Simulation summary

[rev-vdW-DF2] N(ads) on the Al-terminated (110) face of Al₃Ti, N coverage 1.4 atoms/nm², lowest-energy site (remark: this method missed its lab check on pure metals): adsorption energy (N taken from gaseous NH3 minus 3/2 H2, negative if exothermic) = -0.55 eV
[G0W0@ωB97X-D3(BJ)//ωB97X-D3(BJ)] gaseous GeOF, name: fluorooxogermanium (remark: not checked against measurements): binding energy of occupied level 7 (counted from the highest, with levels of like energy grouped) = 15.5 eV, binding energy of occupied level 8 (counted from the highest, with levels of like energy grouped) = 15.6 eV, binding energy of occupied level 9 (counted from the highest, with levels of like energy grouped) = 18.0 eV, binding energy of occupied level 10 (counted from the highest, with levels of like energy grouped) = 18.5 eV, binding energy of occupied level 11 (counted from the highest, with levels of like energy grouped) = 28.4 eV, binding energy of occupied level 12 (counted from the highest, with levels of like energy grouped) = 29.9 eV
[DD-r2SCAN] baddeleyite (ZrO₂), Se-for-O substitution (SeO), 4-fold Zr-coordinated O site, mean distance 2.21 Å, total magnetic moment 0 μB for q = +4 and 1 μB for q = +3, metastable configuration for q = +3 (remark: it has rearranged away from the named sites; one charge is never the lowest (negative U); such barriers missed their lab check, and real ones can be far lower): Marcus capture barrier (electron capture at charge +4) = 0.09 eV
[GGA-PBEsol] α-cristobalite SiO2(101) with 4.9 single silanols per nm², band of the rock of CH3 bonded to C (the highest in wavenumber of 3 such; 4 modes per cell) at the reacting site after the step O-H* + Mo(NtBu)2(NMe2)2 → O-Mo(NtBu)2(NMe2)* + HNMe2, 1.6 nm² cell (remark: such values missed their lab check in r2SCAN+rVV10; the product may have lower forms): harmonic wavenumber (intensity-weighted mean) = 998 cm-1
[r²SCAN] Mn diffusion along the coincidence interface of Cu(111) with bcc Ta(110), 14:10 lattice match, 10.2° rotation, strains of 3.1% and -2.7% in Ta (remark: this method missed its lab check; an idealized interface): energy of the substitutional Mn above the most stable state of Mn there = 0.00 eV, energy of the pair of substitutional Mn and a vacancy on Cu sites above the most stable state of Mn there = 0.46 eV, energy of the Mn interstitial or interstitialcy above the most stable state of Mn there = 1.83 eV
[rev-vdW-DF2] a bilayer of ZrSSe (S-Zr-Se from the bottom) on GaSe midway between AbbA BaC and AbbA CbA stacking, sites lettered from the bottom, anions in capitals, strained to a common lattice (remark: not checked against measurements): electrostatic potential step (vacuum above minus below) = -124.9 mV
[r²SCAN] amorphous oxide with a metal composition of In:Ga:Zn = 10:1:1, O atom (bonded to 3 In; 2.80 Å from the defect) at an O vacancy (charge +2; the missing O was bonded to 3 In and 1 Ga; nearest metals Ga at 2.2 Å, In at 2.3 Å, In at 2.8 Å and Ga at 3.9 Å) (remark: not checked against measurements; a learned potential made the glass; includes a lasting rearrangement of the glass; without the cell's charged background, about 0.2 eV higher per unit of positive charge; with the core hole its sign may differ): initial-state O 1s binding-energy shift (relative to its element's mean in the defect-free film) = -0.16 eV, initial-state O 1s binding-energy shift (relative to the same atom without the defect) = -0.02 eV
[r2SCAN-D4//ωB97X-D3(BJ)] silylation channel of the gas-phase IrCl(CO)₃ + SiH₂Cl₂ reaction leading to Ir(SiHCl₂)(CO)₃ + HCl (remark: not checked against measurements): reaction enthalpy at 298 K = 24.5 kJ/mol